Task: estimate the r2SCAN result for La5Sc4Au4 [I4/m].
Answer: modulus of rigidity (G) 17.3 GPa, Young's modulus 46.6 GPa, negative ratio of transverse to axial strain 0.35, density 7.80 g/cm³, bulk modulus −V(∂P/∂V) 51.0 GPa and universal anisotropy index A^U 0.52

Q: What does r2SCAN give for TaRu [P4/mmm]?
A: The modulus of rigidity (G) is 79.9 GPa, the Young's modulus is 218 GPa, the negative ratio of transverse to axial strain is 0.37, the density is 14.9 g/cm³, the bulk modulus −V(∂P/∂V) is 270 GPa and the universal anisotropy index A^U is 0.19.
In the lab, TaRu (P4/mmm) shows a Young's modulus of 250 GPa (L1_0) and a density of 14.83 g/cm³ (L1_0).

Task: estimate the r2SCAN result for BaCaCuF7 [P21/c].
Answer: modulus of rigidity (G) 24.5 GPa, Young's modulus 64.7 GPa, negative ratio of transverse to axial strain 0.32, density 4.45 g/cm³, bulk modulus −V(∂P/∂V) 58.9 GPa and universal anisotropy index A^U 0.83

Q: What does r2SCAN give for Ag2Au2Zn7 [C2/m]?
A: The modulus of rigidity (G) is 29.7 GPa, the Young's modulus is 82.0 GPa, the negative ratio of transverse to axial strain is 0.38, the density is 10.6 g/cm³, the bulk modulus −V(∂P/∂V) is 114 GPa and the universal anisotropy index A^U is 3.1.